MeSO3H adsorbed on bare TiN(100), coverage 0.86 per nm², intact
functional: rev-vdW-DF2
remark: at best metastable, as a reacted form is lower in r2SCAN+rVV10
shortest adsorbate–surface O–Ti distance: 2.37 angstrom

Ge(100) (2×1) reconstructed surface with every dimer atom capped by one H, reaction Ge-H* + BCl3 → Ge-BCl2* + HCl, 1.28 nm² supercell
functional: r2SCAN+rVV10
remark: not checked against measurements
energy of the adsorbed products relative to the separated reactants: 0.30 eV
reaction energy from the separated reactants to the separated products: 0.51 eV
E_des of the gaseous product: 0.21 eV

elementary step CHNH* + * → HCN* + H* on CoSi₂(111) with Si termination
functional: rev-vdW-DF2
remark: this method missed its lab check
forward activation barrier from the adsorbed reactant: 1.38 eV

gas-phase reaction Al(N(CH3)2)2(dmap) → Al(CH3N(CH3)CH2CH(CH2)O)(N(CH3)2) + HN(CH3)2, dmap: 1-dimethylamino-2-propoxide
functional: optB88-vdW//PBE0-D3(BJ)
remark: the same calculation in ωB97M-V missed its lab check on main-group barriers
single-step activation enthalpy at 298 K: 205.4 kJ/mol

substitutional F on the O site in amorphous In-Ga-O (In:Ga = 1:2), at the oxygen site bound to gallium at 1.84 and 1.88 Å and to indium at 2.17 Å before defect formation
functional: DFT (r2SCAN)
remark: a learned potential made the glass; not checked against measurements; one site in one model
O vacancy filling energy relative to ½F₂ (q = 0 empty, q = +1 filled, EF at the CBM, negative if exothermic): -4.87 eV
O vacancy filling energy relative to ½F₂ (q = +2 empty, q = +1 filled, EF at the CBM, negative if exothermic): -3.26 eV

amorphous HfO₂ with 6.7 OH/nm², reaction O-H* + SiMe2(nBu)(NMe2) → O-SiMe2(nBu)* + HNMe2 (SiMe2(nBu)(NMe2) = butyl(dimethylamino)dimethylsilane), 1.19 nm² supercell
functional: optB88-vdW//r2SCAN+rVV10
remark: not checked against measurements; one patch of a glass that a learned potential made
energy of the adsorbed products relative to the separated reactants: -2.20 eV
reaction energy from the separated reactants to the separated products: -1.22 eV
E_des of the gaseous product: 0.97 eV

beta-silicon nitride, titanium-vacancy pair (Ti_Si–V_N), charge 0, spin 1/2, on the N site with 3 Si at a mean 1.73 Å, about Cs symmetry, nucleus: Ti with 4 N at 1.91 to 2.75 Å, part of the defect and with the most spin
functional: PBEsol on HSE06 geometries
remark: not checked against measurements
⁴⁷Ti quadrupolar coupling constant: 17.6 MHz

vacant Si site near the SiO₂/4H-SiC interface, SiO₂ on both polar faces, 4H-SiC(0001) Si face against SiO₂, interface 1, 5.8 Å into the 4H-SiC, 4 C nearest neighbours
functional: hybrid DFT (HSE06)
remark: one site in one model; the defect moves or rebonds away from this site
integrated spin density in charge state +2: 0.00 μ_B
shortest C-C distance across the vacancy in charge state +2: 1.49 angstrom

interstitial Cu atom in organosilicate glass (SiCOH) with one methyl per three Si atoms, charge state 0, ground-state site in each structural model, averaged over models
functional: PBEsol on r2SCAN geometries
remark: not checked against measurements; the glass is a bond-switching model
solution energy referenced to bulk Cu: 3.68 eV
solution energy relative to a free copper atom: -0.40 eV

YNi4Si (Cmmm), (111) top surface, current in that plane and perpendicular to [1-10], single crystal with fully diffuse surfaces, with the a axis shorter than b
functional: r2SCAN + a Boltzmann size-effect model
remark: not checked against measurements; its bulk resistivity comes from a calculation that missed its lab check
square-wire resistivity at 295 K and 5 nm linewidth: 40.2 micro-ohm cm
square-wire resistivity at 295 K and 10 nm linewidth: 28.1 micro-ohm cm
square-wire resistivity at 295 K and 20 nm linewidth: 21.9 micro-ohm cm

clean W(110), reaction MoO2(acac)2 → MoO2(acac)* + acac* (MoO2(acac)2 = bis(acetylacetonato)dioxomolybdenum), 1.48 nm² supercell
functional: r2SCAN+rVV10
remark: not checked against measurements; other bonds change too
energy change from isolated reactants to adsorbed products, surface annealed: -6.48 eV

decomposition of adsorbed RuO₃(OH) to adsorbed RuO₃ and adsorbed OH on the Ru(101̄5) surface
functional: r2SCAN+rVV10//rev-vdW-DF2
remark: the same calculation in rev-vdW-DF2 missed its lab check
forward activation barrier from the adsorbed reactant: 0.30 eV